1. InGaAl3P5 (R3m, #160), (11-20)-oriented surface, 3.9 Å film: r2SCAN meta-GGA ionization energy 6.10 eV
2. Sr2CaI6 (C2/m, #12), 2D sheet, 2 layers: HSE06+D3 ionization energy 7.44 eV
3. SrAg2Te2 (P-3m1, #164), (10-11)-oriented surface, 14.2 Å film: r2SCAN meta-GGA ionization energy 4.53 eV
4. TiSn2Pt2Se10 (C2/m, #12), 2D sheet, 2 layers: r²SCAN+D3(BJ) ionization energy 5.83 eV
5. HgZn2Te3 (P3m1, #156), (11-20)-oriented surface, 6.6 Å film: DFT-LDA ionization energy 5.38 eV
6. RbCl2F (Cm), (010) surface, 11.5 Å film: HISS ionization energy 7.75 eV
7. calcium metagermanate perovskite (Pnma, #62), (001)-oriented surface, 5.3 Å film: vdW-DF ionization energy 4.98 eV
8. ordered In0.4Al0.6N (C2, #5), (100)-oriented surface, 3.6 Å film: r2SCAN meta-GGA ionization energy 5.10 eV
9. ScTaCo2Bi2 (Pmn21), (100) surface, 8.6 Å film: DFT-LDA ionization energy 4.36 eV
10. uranyl metaborate, 2D sheet: DFT (PBEsol) ionization energy 7.92 eV
11. lithium aluminum diselenide (I-42d, #122), (110)-oriented surface, 4.1 Å film: LAK ionization energy 6.55 eV
12. GaAl2N3 (I-4m2, #119), (100)-oriented surface, 7.8 Å film: HSE06 hybrid DFT ionization energy 6.19 eV